{"compound": "monoclinic ZrO2", "space_group": "P21/c", "system": "Cl on O's site next to Ga on Zr's site, charge -1, spin 1/2, on the O site with 3 Zr at a mean 2.09 Å, about C1 symmetry, nucleus: Zr with 7 O at 2.07 to 2.27 Å, 3.18 Å from the atom with the most spin", "method": "PBEsol on HSE06 geometries", "remark": "hardly checked against measurements for such a metal; this charge is never the stable one; the orbital term is left out, and may be large; the isotropic part lacks core polarization", "⁹¹Zr dipolar hyperfine term T (A∥ = a_iso + 2T) [MHz]": -6.48}
{"compound": "ZrSiO4", "space_group": "I41/amd", "system": "F on O's site next to N on O's site, charge +1, spin 1/2, about Cs symmetry, nucleus: Zr with 6 O at 2.05 to 2.25 Å, 1 N at 2.30 Å and 1 F at 2.34 Å, 2.3 Å from the atom with the most spin", "method": "PBEsol on HSE06 geometries", "remark": "the isotropic part lacks core polarization", "⁹¹Zr dipolar hyperfine term T (A∥ = a_iso + 2T) [MHz]": 0.50}
{"compound": "HfZrO4", "space_group": "#7", "system": "W_Hf-O_i complex, polar orthorhombic phase, Hf and Zr in alternate (001) planes, charge -2, spin 1, about C1 symmetry, nucleus: Zr with 8 O at 2.06 to 2.87 Å, 3.51 Å from the atom with the most spin", "method": "HSE06 hybrid DFT", "remark": "hardly checked against measurements for such a metal; the isotropic part lacks core polarization", "⁹¹Zr dipolar hyperfine term T (A∥ = a_iso + 2T) [MHz]": -0.32}